Q: What does PET-OMat-S (machine-learned potential) give for tetragonal Fe1 Mn1 Ni1 (I4mm) (remark: not the ground state)?
A: The formation energy is 0.0 eV per atom.

Q: What does SevenNet-0 (machine-learned potential) give for trigonal Al3 As1 Ga5 N3 Sb4 (P3m1)?
A: The formation energy is -0.1 eV per atom.

Q: What does r²SCAN give for Pd4Si3Ge (R3) (remark: doubtful: it includes the strain energy of another functional's geometry)?
A: The formation energy is -0.3 eV per atom.

Task: estimate the GGA-PBEsol result for AlN (Fm-3m).
Answer: formation energy -1.3 eV per atom
As measured, AlN (P63mc) has a formation enthalpy of -318 kJ/mol (298.15 K).